Formula, Space group, Method, Remark, Calculated bandgap energy [eV]
AsGeLi, R-3m, r2SCAN+rVV10, doubtful: the gap is so narrow that the bands may be crossed or inverted, 0.06